* monoclinic Hf2Si4TiZr (Pm), +0.8% biaxial strain parallel to (010): TPSS DOS within ~0.2 eV of EF 0.271 states/eV per atom
* orthorhombic RuSi2Ti (Pmn2_1): GGA-PBEsol crystallographic density Dx 6.251 g/cm3, mean nearest-neighbor separation 2.455 Å, cell parameter a 3.829 Å, length of lattice vector b 5.887 Å, cell length c 4.834 Å, average distance from the Ru site to its 7 nearest neighbors 2.477 Å